First-principles data

PBEsol predicts that the point defect Rh_Co (next to 12 Co) in Co₇Al (Fm3̄m) (1/28 substitution) has an energy of substitution of -0.07 eV. mBEEF gives the point defect Pb_Al (site 4 of 4) in ScHf₂Al₉ (P4/mmm) (1/36 substitution) (remark: doubtful: it includes the strain energy of another functional's geometry) an energy of substitution of 1.45 eV. LDA gives Bi substituting for Sb in NpSb (Fm-3m) (1 in 16) (remark: doubtful: it includes the strain energy of another functional's geometry) an energy of substitution of 0.62 eV. PET-MAD-S 1.6 (machine-learned potential) predicts that the point defect Cd_Cu in BaCuBi (P6̄m2) (1/8 substitution) has an energy of substitution of 0.01 eV.